* PdCu3Sb2 (P-4m2): DFT-r2SCAN total magnetic moment per atom 0.00 μB per atom